Calculated properties

Crystal; Space group; Case; Method; Remark; Surface energy [J/m²]
SiC3; R3m; (11-20) surface, 5.6 Å film; MEAM (force field); -; 2.82
CoFe (112̄0); No. 187; film 4.9 angstroms in thickness; MACE-MPA-0 (machine-learned potential); -; 2.27
manganese disulfide (001); No. 205; film 5.4 angstroms in thickness; SevenNet-l3i5 (machine-learned potential); -; 0.57
RuCuAl₄ (100); No. 129; film 8.3 angstroms in thickness; r2SCAN+SOC; doubtful: it includes the strain energy of another functional's geometry; 1.35
AlCu2InO4; P-3m1; (11-20) surface, 4.7 Å film; r²SCAN; -; 1.11
BeZn₃S₃Se (112̄0); No. 160; film 5.6 angstroms in thickness; PBEsol; -; 0.48
MgAg (112̄0); No. 166; film 7.5 angstroms in thickness; PET-OMat-S (machine-learned potential); -; 0.78
PtNiSi₂ (010); No. 31; film 16.2 angstroms in thickness; r²SCAN; doubtful: it includes the strain energy of another functional's geometry; 1.95
Cu₂TeSe (112̄0); No. 187; film 10.1 angstroms in thickness; r2SCAN+SOC; doubtful: it includes the strain energy of another functional's geometry; 0.24
HfTiSi₂ (100); No. 31; film 7.4 angstroms in thickness; PET-OMat-S (machine-learned potential); -; 1.85
Ge₅SSe₂Te₂ (010); No. 8; film 8.0 angstroms in thickness; PET-OMat-S (machine-learned potential); -; 0.21
InAl₂PAs₂ (100); No. 119; film 6.1 angstroms in thickness; LDA; doubtful: it includes the strain energy of another functional's geometry; 0.90